Computed values

| crystal | space group | case | method | relative change in the (0001) interplanar spacing [%] |
|---|---|---|---|---|
| rhombohedral ordered CdSn0.5Ge0.5O3 | R3 | +0.8% biaxial strain in the (0001) plane | DFT-PBE | -0.710 |